Simulation summary

We ran ωB97X-D3(BJ) on gaseous TiCl(NH3)⁺ (triplet, cation of: amminechlorotitanium) and found that its distance between Ti and Cl is 2.188 Å, its distance between Ti and N is 2.199 Å and its ∠Cl–Ti–N is 107 degrees.
When *SiIN(CH₃)₂ → *SiN(CH₃)₂ + *I on NbSi₂(101̄2) (Si-terminated) is calculated with r²SCAN+rVV10//rev-vdW-DF2 (remark: not checked against measurements), the ΔE_rxn (species adsorbed separately) is -0.51 eV.